Calculations on an O atom (bonded to 2 In, 1 Ga and 1 Zn; 2.72 Å from the defect) at an O vacancy holding one H (charge -1; as H on metal; the missing O was bonded to 3 In and 1 Zn; nearest metals Zn at 1.6 Å, In at 2.0 Å, In at 2.3 Å, In at 2.5 Å and Ga at 3.6 Å) in amorphous-phase InGaZnO4 with r2SCAN (remark: not checked against measurements; a learned potential made the glass; metals trap two of the electrons, and in HSE06 such forms are almost never as stable as charge +1; without the cell's charged background, about 0.2 eV higher per unit of positive charge; with the core hole its sign may differ) yield an O 1s BE shift (initial state only) vs. mean O BE of the defect-free film of -0.09 eV and an initial-state ΔBE(O 1s) vs. the same atom without the defect of 0.24 eV.